DFT results

mBEEF predicts that AuBaMgZn (space group R3m) has a density of states within about 0.2 eV of the Fermi level of 0.505 states/eV per atom and a mean Fermi velocity of 6.164 10⁵ m/s.

hybrid DFT (HSE06) gives AgAuInY (space group F-43m) a density of states within about 0.2 eV of the Fermi level of 0.294 states/eV per atom and a mean Fermi velocity of 8.627 10⁵ m/s.

DFT (PBEsol) gives the (010) facet of MoTa2Ti (space group Immm) (thickness t = 6.9 Å) a density of states within about 0.2 eV of the Fermi level of 1.302 states/eV per atom.

BEEF-vdW predicts that PtRhRu2 (space group P4mm) has a density of states within about 0.2 eV of the Fermi level of 1.192 states/eV per atom and a mean Fermi velocity of 4.523 10⁵ m/s.

DFT (r2SCAN) predicts that the (0001) facet of Ag3In3Zn (space group P63/mmc) (thickness t = 4.5 Å) (remark: doubtful) has a density of states within about 0.2 eV of the Fermi level of 0.524 states/eV per atom.

HSEsol predicts that the (100) facet of RuSi3Sr (space group I4mm) (thickness t = 6.3 Å) has a density of states within about 0.2 eV of the Fermi level of 0.345 states/eV per atom.

PBEsol+SOC gives the (100) facet of Fe2GePY (space group I4mm) (thickness t = 3.9 Å) a density of states within about 0.2 eV of the Fermi level of 0.705 states/eV per atom, a largest spin moment on one atom of 1.250 μB and a largest orbital moment on one atom, in size of 0.042 μB.

hybrid DFT (HSE06) predicts that the (010) surface of BaLa5Sb6 (space group C2/m) (13.9 Å film) has a density of states within about 0.2 eV of the Fermi level of 0.295 states/eV per atom.

DFT (PBEsol) gives the (100) facet of FeGeHf (space group I4/mmm) (thickness t = 3.7 Å) a density of states within about 0.2 eV of the Fermi level of 1.049 states/eV per atom, a spin polarisation near the Fermi level of -9.65 % and a largest spin moment on one atom of 1.530 μB.

DFT (PBEsol) predicts that a film with its surfaces parallel to the (101) planes of AuIn4Rh (parent-cubic {111} orientation, thickness of about 7 Å, with replacement of the outermost indium by gallium) (remark: doubtful) has a density of states within about 0.2 eV of the Fermi level of 0.613 states/eV per atom.

DFT (r2SCAN) predicts that a film with its surfaces parallel to the (110) planes of Al3AuRu2 (thickness ≈ 11 Å, indices referred to the ordered cell, Ga substituted for the outermost Al) has a density of states within about 0.2 eV of the Fermi level of 0.303 states/eV per atom.

WC predicts that the (001) surface of Ba3Cu2Si4 (space group C2/m) (8.7 Å film) has a density of states within about 0.2 eV of the Fermi level of 0.736 states/eV per atom.

r2SCAN+SOC predicts that CdPbSnTe3 (space group Imm2) has a density of states within about 0.2 eV of the Fermi level of 0.107 states/eV per atom.

r2SCAN+rVV10 predicts that CoNiZnZr (space group F-43m) has a density of states within about 0.2 eV of the Fermi level of 0.807 states/eV per atom and a mean Fermi velocity of 3.143 10⁵ m/s.

DFT (PBEsol) gives the (11-20) surface of SrAuP (space group P-6m2) (6.4 Å film) a density of states within about 0.2 eV of the Fermi level of 0.160 states/eV per atom.

HSEsol gives the (10-10) facet of In5Sn (space group R32) (thickness t = 8.2 Å) (remark: doubtful) a density of states within about 0.2 eV of the Fermi level of 0.400 states/eV per atom.